## NbO2 (I41/amd), -1.5% isotropic strain within the (001) plane
SevenNet-l3i5 (machine-learned potential) results
energy relative to the unstrained cell: 9.841 meV/atom
mean in-plane stress, positive in tension: -8.847 GPa

## InGaSSe (P-6m2), -1.5% isotropic strain within the (0001) plane
PET-OMAD-S+D3(BJ) (machine-learned potential) results
energy relative to the unstrained cell: 3.613 meV/atom
mean in-plane stress, positive in tension: -1.669 GPa

## 8H-ZnS, [0001] axis strained by +2%, remaining dimensions unchanged
DFT (r2SCAN) results
energy relative to the unstrained cell: 3.310 meV/atom
uniaxial stress, positive in tension: 2.920 GPa

## stannite-type Cu2ZnSnS4, +2.4% isotropic strain within the (100) plane
MACE-MPA-0 (machine-learned potential) results
energy relative to the unstrained cell: 4.358 meV/atom
mean in-plane stress, positive in tension: 1.413 GPa

## Si2CGe (P3m1), -1.5% isotropic strain within the (0001) plane
DFT (PBE) results
remark: doubtful
energy relative to the unstrained cell: 5.438 meV/atom

## TaRuIrCo (Pmmm), +0.8% [100] uniaxial strain
PET-OMat-S (machine-learned potential) results
energy relative to the unstrained cell: 0.604 meV/atom
uniaxial stress, positive in tension: 1.722 GPa

## Fe5Ni3 (Cmmm), (100) biaxial strain, ε∥ = +2.4%, ε⊥ = 0
SevenNet-l3i5 (machine-learned potential) results
energy relative to the unstrained cell: 17.11 meV/atom
mean in-plane stress, positive in tension: 9.819 GPa

## InGaSb2 (P3m1), +2% biaxial strain in the (0001) plane, other dimensions held
PET-OMat-S+D3(BJ) (machine-learned potential) results
energy relative to the unstrained cell: 7.917 meV/atom
mean in-plane stress, positive in tension: 1.916 GPa

## WMoN2 (P-3m1), -0.5% isotropic strain within the (0001) plane
SevenNet-l3i5 (machine-learned potential) results
energy relative to the unstrained cell: 0.933 meV/atom
mean in-plane stress, positive in tension: -2.956 GPa

## Ti2NbAl5 (Pmm2), -2% isotropic strain within the (100) plane
PET-OMat-S (machine-learned potential) results
energy relative to the unstrained cell: 7.505 meV/atom
mean in-plane stress, positive in tension: -3.775 GPa

## MnZn5O6 (P3m1), +1.5% [11-20] uniaxial strain
PET-OMat-S (machine-learned potential) results
energy relative to the unstrained cell: 1.026 meV/atom
uniaxial stress, positive in tension: 1.720 GPa

## Pb7GeO8 (Cm), +2% isotropic strain within the (001) plane
rev-vdW-DF2 results
energy relative to the unstrained cell: 3.664 meV/atom
mean in-plane stress, positive in tension: 1.691 GPa

## HfZrN2 (P-6m2), +1.5% isotropic strain within the (0001) plane
PET-MAD-S 1.6 (machine-learned potential) results
energy relative to the unstrained cell: 8.422 meV/atom
mean in-plane stress, positive in tension: 7.373 GPa

## 2H-CuInO2 (P63/mmc), +1.2% isotropic strain within the (0001) plane
r²SCAN+D3(BJ) results
energy relative to the unstrained cell: 2.440 meV/atom
mean in-plane stress, positive in tension: 2.369 GPa

## ScSbSeTe2, sheet, +1% uniaxial strain along a shortest lattice vector, other dimensions held
PET-MAD-S 1.6+D3(BJ) (machine-learned potential) results
energy relative to the unstrained cell: 0.569 meV/atom
uniaxial stress, positive in tension: 0.635 N/m

## Hf2Au (I4/mmm), -0.75% [100] uniaxial strain
PET-OMat-S (machine-learned potential) results
energy relative to the unstrained cell: 0.454 meV/atom
uniaxial stress, positive in tension: -0.962 GPa